## SnSO (P213, #198)
M05-2X results
onset of strong absorption (10 per μm): 4.021 eV
reflectance at 589 nm: 17.83 %
refractive index at 589 nm: 2.462
refractive index at 193 nm: 3.424
extinction coefficient at 193 nm: 0.909

## MgSnP2O8 (C2/m, #12)
HSE06 results
onset of strong absorption (10 per μm): 6.578 eV
reflectance at 589 nm: 6.052 %
refractive index at 589 nm: 1.653
extinction coefficient at 589 nm: 0.000
refractive index at 193 nm: 1.955
extinction coefficient at 193 nm: 0.081